First-principles data

N on O's site next to Y on Al's site in α-Al2O3 [R-3c] (charge 0, spin 1/2, about C1 symmetry, nucleus: Al with 5 O at 1.86 to 2.01 Å and 1 N at 1.99 Å, 1.99 Å from the atom with the most spin) was studied in PBEsol on HSE06 geometries (remark: the isotropic part lacks core polarization), where its isotropic ²⁷Al hyperfine coupling a equals -13.1 MHz and its axial ²⁷Al hyperfine coupling b (A∥ = a + 2b) equals 1.48 MHz.
S on N's site next to Sc on Al's site in wurtzite AlN [P63mc] (charge 0, spin 1/2, about Cs symmetry, nucleus: Al with 3 N at 1.85 to 1.87 Å and 1 S at 2.19 Å, 3.71 Å from the atom with the most spin, mean of 2 alike) was studied in DD-PBE0 on HSE06 geometries (remark: rough, as it's sensitive to the k-mesh; the isotropic part lacks core polarization), where its isotropic ²⁷Al hyperfine coupling a equals 9.10 MHz and its axial ²⁷Al hyperfine coupling b (A∥ = a + 2b) equals 1.12 MHz.